Calculated properties

crystal; system; functional; remark; result
(101) surface of α-cristobalite SiO2 with 4.9 Q³ silanols per nm²; "reaction O-InMe2* + MeNH2 → O-InMe(NHMe)* + CH4 (co-reactant's ligand exchange; following O-H* + InMe3 → O-InMe2* + CH4; the grafted In is bonded to one O and one OH of the surface), in-plane supercell area of 1.63 nm²"; HSE06-D3(BJ)//r2SCAN+rVV10 with a CCSD(T) cluster correction; "not checked against measurements; includes a rearrangement of the surface"; adsorption energy before reaction (negative if bound) -1.07 eV
hydroxylated monoclinic HfO2(-111), with 2.3 terminal OH and 2.3 bridging OH per nm²; "band of the skeletal bend at CH bonded to two C and Ru (mixed with the antisymmetric Ru-C stretch of CH bonded to two C and Ru; one mode per cell) at the reacting site after the step O-H* + Ru(EtCp)(dmpd) → O-Ru(EtCp)* + Hdmpd (dmpd = 2,4-dimethylpentadienyl), 1.3 nm² cell"; DFT (PBEsol); "not checked against measurements; the product may have lower forms"; infrared intensity (per cell, field normal to the surface) 7.0 km/mol